DFT results

bilayer CdPSe3; r2SCAN+rVV10; normal stiffness 43.0 GPa/nm; shear stiffness 14.9 GPa/nm; gap between the layers' outermost nuclei 3.22 Å
R-3m PtCoO2(11-20) on P42/mnm MgSb2O6(100); r2SCAN+rVV10 with HSE06 band edges (remark: this method failed a lab check: a barrier's change between two metals on one substrate); electron barrier 0.819 eV; hole barrier 2.45 eV
NbW9(100) surface (#65); r2SCAN meta-GGA; surface energy 3.3 J/m²
Os(0001) coating on ZrC(001); r2SCAN+rVV10; work of separation 3.34 J/m²; work of adhesion (at most twice the metal's surface energy) 3.34 J/m²; contact angle 94.7 degrees; spacing 1.54 Å
Pd2Si/InAs(110) Schottky contact; r2SCAN meta-GGA; interface energy 0.724 J/m²
YTi2Rh2 (#139); DFT (PBEsol); net magnetic moment 0.0 μB per atom
SrCl2(110) [Fm-3m]/CaF2(110) [Fm-3m], coincidence cell 2; r2SCAN+rVV10; work of separation 0.572 J/m²; shortest distance across 2.43 Å; interface dipole 1.25 eV
ZrTa2C2 (R-3m), (0001) surface; r2SCAN meta-GGA; surface energy 3.0 J/m²
Ta3O (#12); r2SCAN meta-GGA; formation energy -1.0 eV per atom
MgCl2(0001) [P-3m1]/AgCu2PS4(010) [Pmn21]; r2SCAN+rVV10; work of separation 0.218 J/m²; shortest distance across 3.49 Å; interface dipole -0.0438 eV
CaO(100) [Fm-3m] on BaMg2Bi2(10-11) [P-3m1]; r2SCAN+rVV10 with HSE06 band edges; valence offset (film less substrate) -3.43 eV; conduction offset (film less substrate) 1.31 eV
KCl(110) [Fm-3m]/CuInS2(110) [I-42d]; r2SCAN+rVV10; work of separation 0.451 J/m²; shortest distance across 2.55 Å; interface dipole -1.75 eV
MgBr2(0001) [P-3m1]/LaCuO2(01-12) [R-3m]; r2SCAN+rVV10; work of separation 0.256 J/m²; shortest distance across 3.12 Å; interface dipole -0.132 eV
As2O5(100) [P212121] on SnF3(100) [Fm-3m]; r2SCAN+rVV10 with HSE06 band edges; valence offset (film less substrate) -1.54 eV; conduction offset (film less substrate) -1.72 eV
Al(100) [Fm-3m]/ZnCl2(110) [Pna21]; r2SCAN+rVV10 (remark: this method failed a lab check: work of separation); work of separation 0.386 J/m²
NdTe(100) [Fm-3m]/SrSe(100) [Fm-3m]; r2SCAN+rVV10 (remark: this method failed a lab check: work of separation); work of separation 0.919 J/m²
Cu3Al(100) [Pmmn]/MgBr2(0001) [P-3m1]; r2SCAN+rVV10; shortest distance across 3.52 Å; interface dipole 0.434 eV
Ge(111) [Fd-3m] on La2O3(0001) [P-3m1]; r2SCAN+rVV10 with HSE06 band edges; valence offset (film less substrate) 1.73 eV; conduction offset (film less substrate) -2.87 eV
CdTe0.875Se0.125/Cd0.5Mg0.5Se0.5Te0.5 heterojunction, strained to Cd0.5Mg0.5Se0.5Te0.5 (110); HSE06 + SOC; electron barrier from the first layer into the second 0.153 eV; hole barrier from the first layer into the second 0.733 eV; calculated first layer's gap 1.11 eV; calculated second layer's gap 2.00 eV
Ni(001) coating on SnO2(100); r2SCAN+rVV10 (remark: this method failed a lab check: a work of adhesion's change between two substrates); work of separation 2.13 J/m²; work of adhesion (at most twice the metal's surface energy) 2.13 J/m²; contact angle 106 degrees
LaOBr(001) [P4/nmm] covered by Al(111) [Fm-3m], coincidence cell 2; r2SCAN+rVV10 with HSE06 band edges (remark: this method failed a lab check: a barrier's change between two metals on one substrate); electron barrier 1.37 eV; hole barrier 3.65 eV
ScAl3(100) [Pm-3m]/LaS(100) [Fm-3m]; r2SCAN+rVV10; work of separation 1.87 J/m²; shortest distance across 2.68 Å; contact potential 1.73 eV
I-42d CuGaS2(110) on Cc Cu2SiS3(010); r2SCAN+rVV10 with HSE06 band edges; valence offset (film less substrate) -0.394 eV; conduction offset (film less substrate) -0.717 eV
Ta(110) on Hf-ended SrHfO3(010) (orthorhombic perovskite structure); r2SCAN+rVV10; spacing 2.23 Å